## orthorhombic Ag2BaSnS4(001) on top of tetragonal Zr3GeO8(001)
r2SCAN+rVV10 results
work of separation: 0.70 J/m²
shortest distance across: 2.30 Å
interface dipole: -0.19 eV

## Fm-3m Ag(100) on P-3m1 ThCu2P2(0001)
r2SCAN+rVV10 results
remark: this method failed a lab check: work of separation
work of separation: 1.50 J/m²

## Fm-3m Pt(111) on R-3m Sb2Te3(0001)
r2SCAN+rVV10 results
remark: this method failed a lab check: work of separation
work of separation: 1.63 J/m²

## P-3m1 SnSe2(0001) on I41/amd ZrSiO4(100)
r2SCAN+rVV10 results
work of separation: 0.30 J/m²
shortest distance across: 3.08 Å
interface dipole: 0.03 eV

## orthorhombic Ru4Si3(010) on top of cubic YAg(111)
r2SCAN+rVV10 results
work of separation: 2.87 J/m²
shortest distance across: 2.54 Å
contact potential: 2.22 eV

## molybdenum(110) coating on wurtzite-structured zinc oxide (11−20)
r2SCAN+rVV10 results
remark: this method failed a lab check: a work of adhesion's change between two substrates
work of separation: 2.41 J/m²
work of adhesion (at most twice the metal's surface energy): 2.41 J/m²
contact angle: 107 degrees

## tetragonal iridium oxide (100) on top of orthorhombic silver metagermanate (011)
r2SCAN+rVV10 results
remark: this method failed a lab check: work of separation
work of separation: 1.89 J/m²

## tungsten(110) coating on monazite-structured lanthanum phosphate (010)
r2SCAN+rVV10 results
remark: this method failed a lab check: a work of adhesion's change between two substrates
work of separation: 0.97 J/m²
work of adhesion (at most twice the metal's surface energy): 0.97 J/m²
contact angle: 139 degrees

## triclinic calcium pyrovanadate (001) on top of cubic potassium magnesium fluoride (110)
r2SCAN+rVV10 results
work of separation: 0.90 J/m²
shortest distance across: 2.10 Å
interface dipole: -0.72 eV

## platinum(111) coating on ilmenite-structured zinc metatitanate (10−14)
r2SCAN+rVV10 results
remark: this method failed a lab check: a work of adhesion's change between two substrates
work of separation: 1.21 J/m²
work of adhesion (at most twice the metal's surface energy): 1.21 J/m²
contact angle: 115 degrees

## rhodium(001) coating on rock salt-structured lithium fluoride (001)
r2SCAN+rVV10 results
remark: this method failed a lab check: a work of adhesion's change between two substrates
work of separation: 0.46 J/m²
work of adhesion (at most twice the metal's surface energy): 0.46 J/m²
contact angle: 148 degrees

## silver(111) coating on wurtzite-structured aluminum nitride (11−20)
r2SCAN+rVV10 results
remark: this method failed its lab check
work of separation: 1.18 J/m²
work of adhesion (at most twice the metal's surface energy): 1.18 J/m²
contact angle: 93 degrees